First-principles data

r²SCAN predicts that a complex of chlorine on the oxygen site and calcium on the aluminum site in α-Al2O3 (charge 0, atom: Al with 5 O at 1.78 to 2.01 Å and 1 Cl at 2.13 Å, 2.1 Å from the defect) has a ground-state q_Bader(Al) of 2.49 e and a change in Al Bader charge relative to the perfect crystal of -0.02 e.